First-principles data

1. ordered Sn0.125Si0.375Ge0.5C (Fmm2, no. 42): N12-SX (remark: doubtful: it includes the strain energy of another functional's geometry) energy of mixing from SiGeC2 and SnGeC2 in the P-4m2 structure 12.84 meV/atom
2. HP2-SiS2 (P21/c), Ir substituting for Si (site 1 of 3), 1 in 12: OFR2 (remark: doubtful) computed widest gap near the Fermi level 0.724 eV
3. ZrFe4Si2(100) slab (P42/mnm, no. 136), 10.3-Å-thick slab: LDA density of states within about 0.2 eV of the Fermi level 0.876 states/eV per atom, spin polarisation near the Fermi level -11.40 %, largest spin moment on one atom 2.249 μB
4. SrY4Se5 (R-3m, no. 166): PET-OMAD-S (machine-learned potential) elastic constant C44 58.34 GPa, Poisson's ratio (Hill average) 0.316
5. ordered Ba0.5Sr0.5Au2 (Immm, no. 71): PBEsol (remark: without LO-TO splitting) top optical phonon 126 cm-1
6. CaRu2C2 (I4/mmm, no. 139), neutral Ca_Ru center, vs. pure elements, 25 atoms/cell: mBEEF (remark: doubtful: it includes the strain energy of another functional's geometry) defect formation energy 1.7 eV
7. AuCuSn2 (P-1, no. 2), Ga_Sn center (site 3 of 3), substituted fraction x = 1/12: optPBE-vdW (remark: doubtful: it includes the strain energy of another functional's geometry) substitution energy 0.1 eV
8. ordered Ga0.4Al0.6As0.2Sb0.8 (Cm, no. 8): HSE06 computed smallest direct gap 1.123 eV
9. Pd2AuBi4 (R-3m): r2SCAN lattice constant a 4.594 Å, lattice constant c 28.82 Å
10. K4Ba4Hg4BiSb3 (P-43m): PBEsol longitudinal speed of sound in a polycrystal 2.715 km/s, transverse speed of sound in a polycrystal 1.570 km/s, elastic Debye temperature 159.6 K
11. ordered Hf0.75Zr0.25N (R3m, no. 160): r2SCAN lattice constant a 3.466 Å, lattice constant c 33.98 Å
12. Ca3YHf2As6 (C2/m), (010) surface, 5.9 Å film: MS0 work function 4.3 eV
13. SrSnO3 (Cmcm, no. 63), Pb_Sn center, substituted fraction x = 1/6: PBEsol substitution energy 2.5 eV
14. SnSe5 (C2/m, no. 12), sheet, 2-layer slab: HSE06+D3 electron affinity 5.0 eV
15. Ti5TaC5 (P-1, no. 2), neutral V_C center (site 3 of 3), 33-atom supercell: PBEsol (remark: doubtful: it relaxed to a cell whose proportions differ from the given one's by over 8%) density of states within about 0.4 eV of the Fermi level 0.361 states/eV per atom
16. IrCo7Ni2(100) slab (C2/m, no. 12), 18.7-Å-thick slab: HISS (remark: doubtful) work function 4.5 eV
17. YNbSi(001) slab (P4/nmm, no. 129), 15.4-Å-thick slab: HSE06 (remark: doubtful: it includes the strain energy of another functional's geometry) surface energy 0.9 J/m2
18. Pt2NiCuAl6 (Cm), Au substituting for Pt (next to 8 Al, 2 Cu and 1 Pt), 1 in 6: r2SCAN lattice constant a 12.38 Å, lattice constant b 4.163 Å, lattice constant c 7.252 Å, mean distance from the doped site to its 11 nearest neighbours 2.702 Å, change in volume per atom 0.675 %
19. TiAgAl2 (I-4m2), neutral Ag vacancy, 36-atom cell: v2-sregTM density of states within about 0.4 eV of the Fermi level 0.800 states/eV per atom
20. AgInSe2 (R-3m, no. 166): PBEsol density of states within about 0.4 eV of the Fermi level 0.365 states/eV per atom
21. Ba2SrMg (P4/mmm, no. 123), Ca_Mg center, substituted fraction x = 1/8: PBEsol substitution energy 0.2 eV
22. ordered TaW0.5Mo0.5(110) slab (P4mm, no. 99), 6.8-Å-thick slab: r2SCAN density of states within about 0.2 eV of the Fermi level 0.968 states/eV per atom
23. La5FeAg2 (Pbam), (100) surface, 9.1 Å film: vdW-DF3-opt2 density of states within about 0.2 eV of the Fermi level 1.070 states/eV per atom
24. Ba2WO5 (Pnma, no. 62), Sb_W center, substituted fraction x = 1/4: r2SCAN net spin moment of the cell 1 μB, largest spin moment on one atom 0.243 μB
25. KFeCl4 (P21/c), (001) surface, 9.7 Å film: LDA largest spin moment on one atom 3.853 μB
26. YCd2SbO6 (R3), Sn substituting for Sb, 1 in 4: r2SCAN+D3(BJ)-ATM substitution energy 1.8 eV
27. CaO2, (001) film, thickness ~14 Å, Ba replacing the outermost Ca atoms: HISS electron affinity 0.4 eV
28. MgZn4SeS4 (Cm): PBEsol lattice constant a 6.692 Å, lattice constant b 3.869 Å, lattice constant c 15.97 Å, density 3.999 g/cm³, mean distance to the nearest neighbour 2.341 Å, mean distance from S to its 4 nearest neighbours 2.359 Å
29. ordered CaPtSi0.5Ge2.5 (Amm2, no. 38): r2SCAN-L computed band gap 0.0 eV
30. TiCu3S4 (I-42m, no. 121), neutral S_Ti center, 32-atom supercell: PBEsol density of states within about 0.4 eV of the Fermi level 0.625 states/eV per atom
31. Ti3VTe8 (R-3m, no. 166), neutral Te_Ti center, vs. pure elements, 24 atoms/cell: PET-OMat-S (machine-learned potential) (remark: doubtful: it includes the strain energy of another functional's geometry) defect formation energy 3.5 eV
32. Ta5NbW6(001) slab (Immm, no. 71), 13.6-Å-thick slab: LDA work function 4.6 eV